Q: What does r2SCAN+SOC give for a (100) slab of CaBaSb (space group P4/nmm) (12.3 Å thick film)?
A: The surface energy is 0.44 J/m2.

Task: estimate the DFT-r2SCAN result for a neutral Hᵢ center in AuPd₂Mn (space group P4/mmm) (32 atoms per supercell).
Answer: largest shift of a host atom 0.065 Å

Task: estimate the r2SCAN+rVV10 result for the (100) surface of Sr2FeReO6 (space group I4/m) (5.5 Å film).
Answer: ionization energy 3.97 eV

Task: estimate the SG4 result for a (010) slab of Al₅ZnSc₆ (space group Cmmm) (21.2 Å thick film).
Answer: work function 3.76 eV

Task: estimate the vdW-DF-cx result for a neutral In_{Ag} center (site 1 of 3) in ordered SrAg₂In₁.₅Al₀.₅ (space group P4̄m2) (30 atoms per supercell).
Answer: density of states within about 0.4 eV of the Fermi level 0.477 states/eV per atom

Q: What does MACE-MPA-0 (machine-learned potential) give for L12 Ag₃Au (space group Pm3̄m)?
A: The volume is 18.0 Å³/atom.

Q: What does DFT-r2SCAN give for a neutral V_{Pt} center in Pd₂PtTe₆ (space group P3̄m1) (36 atoms per supercell)?
A: The density of states within about 0.4 eV of the Fermi level is 0.428 states/eV per atom.

Task: estimate the HISS result for a 2D sheet of Sn₃VSSe₇ (space group Pm) (number of layers: 2) (remark: doubtful: this k-mesh is coarse for a metal).
Answer: electron affinity 6.11 eV

Q: What does DFT-r2SCAN give for a (112̄0) slab of CuO₂Br (around 9 Å in thickness, indices relative to the ordered structure's axes) (remark: doubtful)?
A: The work function is 5.97 eV.

Q: What does optPBE-vdW give for a (112̄0) slab of CuPt₃ (space group R3̄m) (5.4 Å thick film)?
A: The density of states within about 0.2 eV of the Fermi level is 1.644 states/eV per atom.

Q: What does DFT-r2SCAN give for the (110) surface of Hf2ZnIn (space group P4/mmm) (4.3 Å film)?
A: The mean distance to the nearest neighbour is 2.812 Å, the distance between the film's outermost nuclei is 2.592 Å and the shortest distance between two atoms is 2.710 Å.

Task: estimate the DFT-r2SCAN result for MgK₂GeS₄ (space group I4̄2m).
Answer: formation energy -1.24 eV/atom

Q: What does DFT-HSE06 give for a neutral Rh interstitial in La2Rh4AuAs3 (space group P-4m2) (30-atom cell, from the pure elements) (remark: doubtful: it includes the strain energy of another functional's geometry)?
A: The formation energy is 1.08 eV.

Task: estimate the optB88-vdW result for a Ti_{Sc} center in Ir₆Sc₂B (space group Fm3̄m) (1/8 substitution).
Answer: density of states within about 0.4 eV of the Fermi level 0.439 states/eV per atom

Q: What does DFT-PBEsol give for Au8Ag2InGa (space group C2/m)?
A: The formation energy is -0.08 eV/atom.

Task: estimate the DFT-HSE06 result for a (110) slab of Al₄GaPt (space group I4₁/amd) (4.2 Å thick film).
Answer: density of states within about 0.2 eV of the Fermi level 0.324 states/eV per atom

Task: estimate the DFT-PBEsol result for a neutral V_{Pt} center (next to 2 Ni, 8 Pt and 2 Zn) in Zn₂NiPt₆ (space group Fmmm) (relative to the pure elements, supercell of 27 atoms).
Answer: formation energy 1.66 eV

Task: estimate the DFT (LDA) result for ScK₃H₂F₄ (space group C2/m) (remark: doubtful: it includes the strain energy of another functional's geometry).
Answer: energy of mixing from K3ScF6 and K3ScH6 in the C2/m structure -9.442 meV/atom

Task: estimate the SevenNet-0 (machine-learned potential) result for SnSr₅Se₆ (space group C2/m).
Answer: bulk modulus 41 GPa

Q: What does SG4 give for the (10-10) surface of Sr2Pt3Zn6 (space group P-62m) (6.7 Å film) (remark: doubtful)?
A: The density of states within about 0.2 eV of the Fermi level is 0.423 states/eV per atom.

Q: What does DFT-HSE06 give for Sc2C (space group P-3m1)?
A: The density of states within about 0.4 eV of the Fermi level is 0.550 states/eV per atom.

Q: What does MS2 give for Al₄Cr₂Zr (space group I4/mmm) (remark: doubtful: the cells may differ in a second way, such as a distortion that only some of them made, so their differences needn't come from the stated change)?
A: The density of states within about 0.4 eV of the Fermi level is 0.681 states/eV per atom.

Q: What does DFT-r2SCAN give for Hf₄CN (space group I4̄m2)?
A: The volume is 15.9 Å³/atom.

Task: estimate the Stillinger-Weber (force field) result for ordered Cd₀.₈Hg₀.₂Te₀.₂S₀.₂Se₀.₆ (space group Pm).
Answer: transverse speed of sound in a polycrystal 2.092 km/s and elastic Debye temperature 227.6 K

Q: What does DFT-r2SCAN give for a Ge_{Sn} center in SnInAu (space group P4₂/mmc) (dopant: Ge, 25%) (remark: doubtful: the k-mesh, or the interpolation on it, may be too coarse)?
A: The lattice constant a is 4.658 Å and the lattice constant c is 6.593 Å.

Q: What does DFT-r2SCAN give for the (10-10) surface of La3Pd6Zn2Al (space group P-3m1) (14.7 Å film)?
A: The surface energy is 0.89 J/m2.

Task: estimate the DFT-HSE06 result for a N_{Te} center in bismuth oxytelluride (Bi₂O₂Te) (space group I4/mmm) (1/5 substitution) (remark: doubtful: a missing or small moment may come from starting with too little spin, or none).
Answer: density of states within about 0.4 eV of the Fermi level 0.204 states/eV per atom

Q: What does DFT-r2SCAN give for a neutral V_{Zn} center (9-fold site) in Al₂Zn₁₃ (space group R3̄m) (30 atoms per supercell)?
A: The mean outward shift of the defect site's first shell of neighbours is -0.081 Å and the largest shift of a host atom is 1.395 Å.

Task: estimate the rVV10 result for Bi substituting for Sn in Sr2SnI6 (space group R-3m) (1 in 4) (remark: doubtful: the moment doesn't fit the electron count, so bands are partly filled on this k-mesh).
Answer: net spin moment of the cell 0.556 μB and largest spin moment on one atom 0.199 μB

Task: estimate the AM05 result for Mn substituting for Co in CoPdP (space group P4/nmm) (1 in 8).
Answer: density of states within about 0.4 eV of the Fermi level 0.404 states/eV per atom

Task: estimate the r2SCAN+D3(BJ) result for NiTaTe₂ (space group Pmna).
Answer: density of states within about 0.4 eV of the Fermi level 0.431 states/eV per atom

Q: What does DFT-HSE06 give for a (010) slab of blossite (copper divanadate) (15.2 Å thick film) (remark: not the ground state)?
A: The electron affinity is 5.22 eV.